Calculated properties

formula  symmetry  theory  result
C₁₄H₂₆Cl₄Hg₂N₂O₄P₂S₂  #2  r²SCAN+rVV10  field gradient Vzz (S) -16.4 ×10²¹ V/m²; field gradient's asymmetry (S) 0.82; quadrupole coupling size (S) 27.6 MHz; highest NQR line (S) 15.3 MHz
VCrAlC  #160  r²SCAN  field gradient Vzz (V) 1.07 ×10²¹ V/m²; field gradient's asymmetry (V) 0.91; quadrupole coupling size (V) 1.34 MHz; highest NQR line (V) 0.262 MHz; field gradient Vzz (Cr) -0.87 ×10²¹ V/m²; field gradient's asymmetry (Cr) 0.86
Y₂AsO  #166  r²SCAN  field gradient Vzz (O) -2.11 ×10²¹ V/m²; field gradient's asymmetry (O) 0.00; quadrupole coupling size (O) 1.30 MHz; highest NQR line (O) 0.391 MHz
Mg₅Sn₂  #72  r²SCAN  field gradient Vzz (Sn) -4.21 ×10²¹ V/m²; field gradient's asymmetry (Sn) 0.70